Formula	System	Theory	Remark	Result
exchange reaction YCl₃(g) + Al(C₂H₅)₃(g) → Y(C₂H₅)Cl₂(g) + Al(C₂H₅)₂Cl(g)	-	PW6B95-D3(BJ)//ωB97X-D3(BJ)	not checked against measurements	reaction enthalpy at 298 K 46.4 kJ/mol
Al(CH3CH(CH2)CH3)2(Me-amd) adsorbed on Al/Cu-terminated η2-CuAl(001) (axes b < c < a)	Me-amd: N,N'-dimethylacetamidinate	detailed balance with unit sticking on r2SCAN+rVV10//rev-vdW-DF2	the same calculation in rev-vdW-DF2 missed its lab check on binding energies; some starts fell apart, so it may be short-lived	log10 of the desorption rate constant in s⁻¹ (200 °C) 0.2; log10 of the desorption rate constant in s⁻¹ (300 °C) 4.1; log10 of the desorption rate constant in s⁻¹ (400 °C) 6.7
gas-phase dissociation TeMe(OSiMe3) → TeMe + OSiMe3	-	PBE0-D3(BJ)//ωB97X-D3(BJ)	not checked against measurements	bond dissociation energy at 0 K 2.65 eV
cleavage of SiH₂I₂* into SiH₂I* + I* on a CoSi₂(111) slab terminated by Si and pre-covered by 1.3 diisopropylacetamidinate per nm²	1.49 nm² cell, iPr-amd: N,N'-diisopropylacetamidinate	harmonic transition-state theory on RPBE//rev-vdW-DF2	-	log10 of the backward rate constant in s⁻¹ (300 °C, per site at unit coverages) -1.8; log10 of the reaction probability per collision from the gas (300 °C, if the layer doesn't block it) -21.0